DFT results

Task: estimate the PBEsol result for a (01-11)-oriented GeTe2 surface in P-3m1.
Answer: surface energy 0.26 J/m2

Task: estimate the r2SCAN+D4 result for the (10-3) surface of ZrTe2Se in P21/m.
Answer: surface energy 0.17 J/m2

Q: What does PBEsol give for a (21-31)-oriented Y3AlSi5 surface in P-62m?
A: The surface energy is 0.95 J/m2.

Q: What does r²SCAN give for a (2 1 1)-oriented L12 HfPt3 surface?
A: The surface energy is 2.34 J/m2.

Q: What does r²SCAN give for a (1 0 0)-oriented Bi3Co3O11 surface in Pn-3?
A: The surface energy is 0.81 J/m2.

Task: estimate the r²SCAN result for a (0 0 1)-oriented Cd2TeS surface in I-42d.
Answer: surface energy 0.43 J/m2

Task: estimate the r²SCAN result for the (112) surface of RbBaSr3MgSbTe4 in P4/nmm.
Answer: surface energy 0.38 J/m2

Task: estimate the r²SCAN result for a (1 1 1)-oriented Ta3NbTc4 surface in Im-3m.
Answer: surface energy 3.46 J/m2

Q: What does r²SCAN give for the (110) surface of CoOs2P6 in P-1 (no spin)?
A: The surface energy is 1.91 J/m2.

Task: estimate the r2SCAN+rVV10 result for a (0 0 1)-oriented LaAsSe surface in Pnma.
Answer: surface energy 0.60 J/m2

Q: What does r²SCAN give for the (001) surface of Na2GaAlSn4 in P21?
A: The surface energy is 0.68 J/m2.

Q: What does r²SCAN give for a (1 1 0)-oriented PaOs3B surface in Pm-3m?
A: The surface energy is 2.70 J/m2.